Calculated properties

- In2CS (P3m1), +1% biaxial strain in the (0001) plane: PBEsol energy relative to the unstrained cell 2.125 meV/atom, mean in-plane stress, positive in tension 1.727 GPa